Computed values

At the PBEsol at r2SCAN's lattice level, Si on Al's site next to Zr on Al's site in wurtzite AlN (space group P63mc) (charge +1, C1 symmetry) shows an interatomic distance d_Si–N from the defect Si, averaged over 4 adjacent N atoms of 1.769 Å.

At the PBEsol at r2SCAN's lattice level, the Si–Cd complex (Si_{Ga}–Cd_{Ga}) in wurtzite gallium nitride (space group P6₃mc) (C1-symmetric defect with net charge 0) (remark: the defect has a further local mode, which wasn't calculated) shows an interatomic distance d_Si–N from the defect Si, averaged over 4 adjacent N atoms of 1.781 Å.